First-principles data

* the gas-phase dissociation GaCl2(NEtMe) → GaCl(NEtMe) + Cl: r²SCAN-D4//ωB97X-D3(BJ) (remark: not checked against measurements) bond dissociation energy at 0 K 4.27 eV
* gas-phase dissociation Ru(CO)4(CNMe) → Ru(CO)4 + CNMe, CNMe: methyl isocyanide: PBE0-D3(BJ)//ωB97X-D3(BJ) (remark: not checked against measurements) bond dissociation energy at 0 K 1.71 eV
* gas-phase dissociation LaCl2(NEtMe) → LaCl2 + NEtMe: PBE0-D3(BJ)//ωB97X-D3(BJ) (remark: not checked against measurements) bond dissociation energy at 0 K 3.65 eV
* the gas-phase dissociation HSCH2CH2SH → CH2CH2SH + SH, parent molecule: 1,2-ethanedithiol: B2GP-PLYP-D3(BJ)//ωB97X-D3(BJ) (remark: not checked against measurements) bond dissociation energy at 0 K 3.03 eV
* the gas-phase dissociation Pd(PF3) → Pd + PF3: CCSD(T)//ωB97X-D3(BJ) (remark: not checked against measurements) bond dissociation energy at 0 K 2.07 eV
* reaction WO$_{2}$Cl(g) → WOCl(g) + O(g): B2GP-PLYP-D3(BJ)//ωB97X-D3(BJ) (remark: not checked against measurements) bond dissociation energy at 0 K 7.31 eV
* reaction PdF$_{4}$(g) → PdF$_{3}$(g) + F(g): r²SCAN-D4//ωB97X-D3(BJ) (remark: not checked against measurements) bond dissociation energy at 0 K 2.22 eV
* gas-phase dissociation B(SiMe3)Cl2 → BCl2 + SiMe3: B2GP-PLYP-D3(BJ)//ωB97X-D3(BJ) (remark: not checked against measurements) bond dissociation energy at 0 K 3.80 eV
* unimolecular gas-phase decomposition of ZrF$_{4}$(CO) to ZrF$_{4}$ + CO: r²SCAN-D4//ωB97X-D3(BJ) (remark: not checked against measurements) bond dissociation energy at 0 K 0.29 eV
* reaction SiOCl(OH)(g) → SiO(OH)(g) + Cl(g): PBE0-D3(BJ)//ωB97X-D3(BJ) (remark: not checked against measurements) bond dissociation energy at 0 K 4.42 eV
* unimolecular gas-phase decomposition of BF$_{2}$(OH$_{2}$) to BF$_{2}$ + H$_{2}$O: CCSD(T)//ωB97X-D3(BJ) (remark: not checked against measurements) bond dissociation energy at 0 K 0.18 eV
* reaction FeCl$_{3}$(g) → FeCl$_{2}$(g) + Cl(g): r²SCAN-D4//ωB97X-D3(BJ) (remark: not checked against measurements) bond dissociation energy at 0 K 2.93 eV
* fragmentation of BeI into beryllium and iodine atoms in the vapor phase: B2GP-PLYP-D3(BJ)//ωB97X-D3(BJ) (remark: not checked against measurements) bond dissociation energy at 0 K 2.38 eV
* the gas-phase dissociation Ta(NtBu)H3 → Ta(NtBu)H2 + H: CCSD(T)//ωB97X-D3(BJ) (remark: not checked against measurements) bond dissociation energy at 0 K 3.43 eV
* unimolecular gas-phase decomposition of SbCl$_{3}$(PH$_{3}$) to SbCl$_{3}$ + PH$_{3}$: r²SCAN-D4//ωB97X-D3(BJ) (remark: not checked against measurements) bond dissociation energy at 0 K 0.16 eV
* the gas-phase dissociation GeBrI3 → GeBrI2 + I: r²SCAN-D4//ωB97X-D3(BJ) (remark: not checked against measurements) bond dissociation energy at 0 K 2.21 eV